* monoclinic zirconium(IV) oxide, Mo_Zr defect, net magnetization 2 μB (q = 0), 3 μB (q = -1): r2SCAN + one-dimensional multiphonon theory with HSE06 coupling (remark: from an extrapolated curve; such values missed their lab check badly, and real capture can be far faster) direct multiphonon electron capture cross-section at room temperature, charge state 0 4.4e-16 cm²
* gas-phase reaction ZrCl(OMe)3 → ZrCl(OMe)2 + OMe: a collision-limit estimate on PBE0-D3(BJ) (remark: not checked against measurements) maximum possible log10 k∞ at 200 °C, k∞ in s⁻¹ -30.2, maximum possible log10 k∞ at 300 °C, k∞ in s⁻¹ -21.4, maximum possible log10 k∞ at 400 °C, k∞ in s⁻¹ -15.2